Calculated properties

We ran r2SCAN on HSE06 geometries on Nb incorporated on the Ga sublattice in alpha-gallium mononitride (charge +1, spin 1/2, about C1 symmetry, nucleus: Ga with 4 N at 1.93 to 1.98 Å, 3.16 Å from the atom with the most spin) and found that its ⁶⁹Ga nuclear quadrupole coupling eQV_zz/h is 15.2 MHz and its site spin magnetisation (Voronoi-cell integration) is 0.008 electrons.